Formula, Symmetry, Case, Theory, Remark, Result
HCOO on Rh(111) with 4.0 preadsorbed C atoms per nm², -, 1.01 nm² cell, rev-vdW-DF2, -, nearest surface Rh distance from adsorbate O 2.09 angstrom; O–C bond length in the adsorbate 1.27 angstrom; C–H bond length in the adsorbate 1.11 angstrom
the midpoint of the slip by 1/6[11-2] on (111) in a random fcc Cu0.833Ga0.167 alloy, -, without segregation, r²SCAN, not checked against measurements, generalized stacking-fault energy γ_GSF 133 mJ/m²
RuAl (ruthenium monoaluminide), Pm-3m, "Ti substituting for Ru at the (110) antiphase boundary, with a shift of 1/2[1-11], after sliding sideways from the ideal structure", r²SCAN, -, nearest-neighbour distance of Ti at the site closest to the fault plane 2.582 angstrom; shortest bond length of Ti in the bulk-like region away from the fault 2.734 angstrom; V_rel (far from the fault) 5.0 Å^3
substitutional B on Si sites at the (131) twin boundary in C54 TiSi2, -, "2.74 solute atoms per nm², with a the shortest axis and c the longest", r²SCAN, -, "min. B-Si interatomic distance, d_min 2.05 angstrom; min. B-Ti interatomic distance, d_min 2.40 angstrom; Bader charge q_B of the B impurity -1.58 e; dilation normal to the GB plane relative to the clean GB -0.15 angstrom"
amorphous In-Ga oxide (In:Ga = 1:5), -, "O atom (bonded to 3 Ga; 3.26 Å from the defect) at an O vacancy holding one H (charge +1; as H on metal; the missing O was bonded to 3 Ga; nearest metals Ga at 1.8 Å, Ga at 1.8 Å, Ga at 2.2 Å, Ga at 3.5 Å and Ga at 3.9 Å)", r²SCAN, "not checked against measurements; a learned potential made the glass; without the cell's charged background, about 0.2 eV higher per unit of positive charge; with the core hole its sign may differ", initial-state oxygen 1s core-electron binding energy minus its mean value in the film without defects -0.24 eV; defect-induced initial-state shift in the O 1s binding energy of the same atom 0.12 eV
diamond cubic Si, Fd-3m, "N on Si's site next to a vacancy of Si, charge +1, C3v symmetry, local vibrational mode: the only one, 2-fold degenerate", PBEsol at r2SCAN's lattice, -, "ω_harm (64-site cell, 1 k-point) 668 1/cm"
bilayer α-In2Se3 with AcBbA BcCaB stacking (tetrahedral sides facing each other), -, "under a vertical pressure of 2 GPa, sites lettered from the bottom, anions in capitals", optB86b-vdW, "not checked against measurements; a layer's own planes slip at some shifts, so it may keep its form only by symmetry", vacuum-aligned VBM (upper-side vacuum) -6.481 eV; conduction band minimum relative to the top vacuum level -5.981 eV
corundum (aluminum(III) oxide), -, "F_O–Cl_O complex, charge 0, atom: Cl with 4 Al at 2.18 to 2.34 Å, 9 O at 2.65 to 2.81 Å and 1 F at 2.67 Å, part of the defect", r²SCAN, -, net Bader charge on Cl in the ground state -0.91 e